DFT results

Calculations on orthorhombic Ba4Ni (space group Fdd2, orthorhombic) (+1% biaxial strain in the (001) plane) with r²SCAN yield a unit cell dimension a of 15.04 Å, a b lattice parameter of 15.40 Å, a c of 9.059 Å, a theoretical density of 3.851 g cm⁻³, a ⟨dNN⟩ of 3.065 Å and a shortest center-to-vertex distance in the Ni coordination polyhedron of 3.003 Å.